Calculated properties

At the SevenNet-l3i5 (machine-learned potential) level, A15 Cr3Pt in Pm-3n (initial space group Pm-3n) shows a formation enthalpy of -0.10 eV/atom.

According to PET-OMat-S (machine-learned potential), Ta3Nb4N7 in I4mm has a formation enthalpy of -0.98 eV/atom.

According to rSCAN, ZrNb2MoN4 in P3m1 (remark: doubtful: it includes the strain energy of another functional's geometry) has a formation enthalpy of -1.03 eV/atom.

According to PBE, antiperovskite Fe3GaN in Pm-3m (in the ferromagnetic phase) has a formation enthalpy of -0.18 eV/atom.

According to PBE, LiWO3 in Pm-3m has a formation enthalpy of -2.08 eV/atom.

According to MACE-MPA-0 (machine-learned potential), PtNi5 in C2/m has a formation enthalpy of -0.04 eV/atom.

At the r2SCAN level, Mg2Co3Pt3C2 in P-4m2 shows a formation enthalpy of -0.10 eV/atom.

According to PBE, ZrZn3 in Pm-3m has a formation enthalpy of -0.26 eV/atom.